- ordered Cs$_{1.5}$Rb$_{0.5}$NaAs in P3m1: r2SCAN mean electron mass 0.17 electron masses
- Si4SOSe6 in Cm: MACE-MPA-0+D3(BJ) (machine-learned potential) shear modulus (Hill average) 9.06 GPa, Young's modulus (Hill average) 23.18 GPa, highest zone-centre vibration of the computed cell 740.0 cm⁻¹, Poisson's ratio (Hill average) 0.279